Simulation summary

| crystal | system | method | calculated direct band gap [eV] |
|---|---|---|---|
| Mo3WS8 | nanosheet, +1.6% equibiaxial in-plane strain | PBE | 1.529 |